Simulation summary

r²SCAN+U predicts that CuSeO3 (copper selenite) (Pbca) has a calculated direct band gap of 1.90 eV.
r²SCAN gives the Re-Ru-Al compound ReRuAl (P4mm) a ΔH_f of -0.40 eV atom⁻¹.
r²SCAN predicts that ZnInSbTe (Pca21) has an incompressibility of 45 GPa.
r²SCAN+U predicts that CuBe2O2F (R-3m) has a theoretical density of 4.36 g/cm^3 and an E_hull (compound itself excluded from the hull) of 13 meV per atom.